Calculated properties

- As-site-doped GaAs (F-43m) with 6.9×10²⁰ O atoms per cm³ (3.12% of that sublattice), periodic neutral impurities, r2SCAN lattice of the undoped host, spin-orbit coupling neglected: TASK on r²SCAN geometries (remark: not checked against measurements) calculated forbidden energy gap of the dopant-free host 1.550 eV